Calculated properties

Task: estimate the Vashishta (force field) result for orthorhombic tridymite (SiO2) (C2221) (-3% uniaxial strain along [001]).
Answer: elastic strain energy 1.730 meV atom⁻¹ and applied uniaxial stress (σ > 0 for tension) -1.344 GPa

Task: estimate the SevenNet-0 (machine-learned potential) result for Al4N2PSb (Pm) (+0.5% uniaxial strain along [001]).
Answer: elastic strain energy 0.118 meV atom⁻¹ and applied uniaxial stress (σ > 0 for tension) 0.444 GPa

Q: What does PET-OMat-S (machine-learned potential) give for chalcopyrite ZnSnP2 (I-42d) (-1.5% uniaxial strain along [110])?
A: The elastic strain energy is 1.751 meV atom⁻¹ and the applied uniaxial stress (σ > 0 for tension) is -1.606 GPa.

Q: What does PET-OMat-S (machine-learned potential) give for MnCo3Ga4 (P4/mmm) (+3% uniaxial strain along [001], other dimensions held) (remark: doubtful: it relaxed to a cell whose proportions differ from the given one's by over 8%)?
A: The elastic strain energy is 5.640 meV atom⁻¹ and the applied uniaxial stress (σ > 0 for tension) is 4.753 GPa.

Q: What does PET-OMat-S (machine-learned potential) give for ordered Mg$_{0.75}$Hg$_{0.25}$Te (P$\bar{4}$3m, No. 215) (uniaxial [001] strain of +1.5%)?
A: The elastic strain energy is 0.522 meV atom⁻¹ and the applied uniaxial stress (σ > 0 for tension) is 0.311 GPa.

Task: estimate the r2SCAN meta-GGA result for Ag$_8$SF$_6$ (R$\bar{3}$, No. 148) (under biaxial strain of +1% in the (10$\bar{1}$0) plane).
Answer: elastic strain energy 0.310 meV atom⁻¹ and mean in-plane normal stress in the tension-positive convention 0.316 GPa

Q: What does r2SCAN meta-GGA give for ordered Rb$_{0.5}$Li$_{0.5}$Br (Immm, No. 71) (uniaxial [100] strain of +0.75%)?
A: The elastic strain energy is 0.128 meV atom⁻¹ and the applied uniaxial stress (σ > 0 for tension) is 0.174 GPa.

Q: What does vdW-DF-C09 give for FeSeS (Pmn21) (+2.25% shear strain between [010] and [001])?
A: The elastic strain energy is 3.275 meV atom⁻¹ and the shear stress τ is 3.130 GPa.

Q: What does rVV10 give for ZrTiSnS$_6$ (P3m1, No. 156) (uniaxial [11$\bar{2}$0] strain of -2%)?
A: The elastic strain energy is 3.430 meV atom⁻¹ and the applied uniaxial stress (σ > 0 for tension) is -2.529 GPa.

Q: What does AM05 give for greenockite (cadmium monosulfide) (uniaxial [0001] strain of -1%)?
A: The elastic strain energy is 0.615 meV atom⁻¹ and the applied uniaxial stress (σ > 0 for tension) is -0.654 GPa.

Q: What does PET-OMat-S (machine-learned potential) give for NbZr$_2$C (Cmcm, No. 63) (under biaxial strain of +1% in the (010) plane)?
A: The elastic strain energy is 2.695 meV atom⁻¹ and the mean in-plane normal stress in the tension-positive convention is 2.475 GPa.

Q: What does Tersoff (force field) give for wurtzite Si$_{0.5}$Ge$_{0.5}$ (under biaxial strain of +2.4% in the (0001) plane, other dimensions fixed)?
A: The elastic strain energy is 15.84 meV atom⁻¹ and the mean in-plane normal stress in the tension-positive convention is 4.719 GPa.

Q: What does DFT (PBEsol) give for niobium iron antimonide (F$\bar{4}$3m, No. 216) (under biaxial strain of -2% in the (001) plane)?
A: The elastic strain energy is 17.59 meV atom⁻¹ and the mean in-plane normal stress in the tension-positive convention is -8.260 GPa.

Q: What does DFT (PBEsol) give for CdHg3STe3 (Amm2) (+1.6% biaxial strain in the (001) plane, other dimensions held)?
A: The elastic strain energy is 4.655 meV atom⁻¹ and the mean in-plane normal stress in the tension-positive convention is 1.403 GPa.

Task: estimate the r2SCAN meta-GGA result for cadmium diarsenide (I4$_1$22, No. 98) (uniaxial [110] strain of -1.6%).
Answer: elastic strain energy 1.574 meV atom⁻¹ and applied uniaxial stress (σ > 0 for tension) -1.104 GPa

Task: estimate the MACE-MPA-0 (machine-learned potential) result for Nb$_2$Pd (I4/mcm, No. 140) (under biaxial strain of -2.4% in the (001) plane).
Answer: elastic strain energy 20.41 meV atom⁻¹ and mean in-plane normal stress in the tension-positive convention -7.737 GPa

Task: estimate the r2SCAN meta-GGA result for HgGa$_4$P$_4$Se (R3m, No. 160) (under biaxial strain of +1.5% in the (0001) plane).
Answer: elastic strain energy 5.012 meV atom⁻¹ and mean in-plane normal stress in the tension-positive convention 2.395 GPa

Q: What does r2SCAN meta-GGA give for ordered In$_{0.8}$Ga$_{0.2}$P (I$\bar{4}$, No. 82) (-4.5% uniaxial deformation along [100], cell otherwise fixed)?
A: The elastic strain energy is 18.46 meV atom⁻¹ and the applied uniaxial stress (σ > 0 for tension) is -5.469 GPa.

Q: What does GFN1-xTB (tight binding) give for GaAl2P2As (P3m1) (+0.75% biaxial strain in the (0001) plane)?
A: The elastic strain energy is 1.009 meV atom⁻¹ and the mean in-plane normal stress in the tension-positive convention is 0.974 GPa.

Task: estimate the PET-OMat-S (machine-learned potential) result for HZnOF (Pnma, No. 62) (+4.5% shear, axes [100] and [010]).
Answer: elastic strain energy 1.671 meV atom⁻¹ and shear stress τ 1.146 GPa

Q: What does rVV10 give for InGaSe$_2$Te (Cm, No. 8) (under biaxial strain of -2.25% in the (001) plane)?
A: The elastic strain energy is 8.659 meV atom⁻¹ and the mean in-plane normal stress in the tension-positive convention is -2.131 GPa.

Task: estimate the r2SCAN+rVV10 result for W$_3$Se$_2$Te$_4$ (P$\bar{6}$m2, No. 187) (uniaxial [0001] strain of -1.6%).
Answer: elastic strain energy 0.886 meV atom⁻¹ and applied uniaxial stress (σ > 0 for tension) -0.748 GPa

Q: What does MACE-MPA-0 (machine-learned potential) give for KInO2 (P63/mmc) (-1% biaxial strain in the (11-20) plane)?
A: The elastic strain energy is 1.503 meV atom⁻¹ and the mean in-plane normal stress in the tension-positive convention is -1.607 GPa.

Task: estimate the r2SCAN meta-GGA result for ordered Si$_{0.5}$Sn$_{0.5}$ (P6$_3$mc, No. 186) (under biaxial strain of -1% in the (0001) plane).
Answer: elastic strain energy 2.629 meV atom⁻¹ and mean in-plane normal stress in the tension-positive convention -1.574 GPa

Q: What does r2SCAN+D3(BJ) give for InSbTe$_3$ (R3m, No. 160) (+1.5% shear, axes [1$\bar{1}$00] and [0001])?
A: The elastic strain energy is 0.119 meV atom⁻¹ and the shear stress τ is 0.082 GPa.

Task: estimate the PET-OMat-S (machine-learned potential) result for Y$_2$IrSi (Amm2, No. 38) (+2% uniaxial deformation along [001], cell otherwise fixed).
Answer: elastic strain energy 3.317 meV atom⁻¹ and applied uniaxial stress (σ > 0 for tension) 2.362 GPa

Task: estimate the r2SCAN meta-GGA result for SrH$_2$PbO$_2$BrCl (Cm, No. 8) (uniaxial [100] strain of +1%).
Answer: elastic strain energy 0.205 meV atom⁻¹ and applied uniaxial stress (σ > 0 for tension) 0.344 GPa

Task: estimate the PBEsol+D3 result for rock-salt magnesium selenide (uniaxial [111] strain of -1%).
Answer: elastic strain energy 0.751 meV atom⁻¹ and applied uniaxial stress (σ > 0 for tension) -1.114 GPa

Q: What does SCAN+rVV10 give for ZrRhSb (F$\bar{4}$3m, No. 216) (under biaxial strain of +1.5% in the (110) plane)?
A: The elastic strain energy is 7.689 meV atom⁻¹ and the mean in-plane normal stress in the tension-positive convention is 4.046 GPa.

Q: What does r2SCAN meta-GGA give for Al$_3$N$_2$P (Imm2, No. 44) (under biaxial strain of -1.6% in the (001) plane)?
A: The elastic strain energy is 4.745 meV atom⁻¹ and the mean in-plane normal stress in the tension-positive convention is -3.678 GPa.

Task: estimate the r2SCAN+D3(BJ) result for tellurium disulfide (P$\bar{3}$m1, No. 164) (under biaxial strain of +1.5% in the (0001) plane).
Answer: elastic strain energy 3.866 meV atom⁻¹ and mean in-plane normal stress in the tension-positive convention 1.702 GPa

Q: What does r2SCAN+rVV10 give for Mo$_2$CrS$_2$Se$_4$ (P3m1, No. 156) (under biaxial strain of -3% in the (0001) plane) (remark: not the ground state; doubtful)?
A: The elastic strain energy is 26.32 meV atom⁻¹ and the mean in-plane normal stress in the tension-positive convention is -7.552 GPa.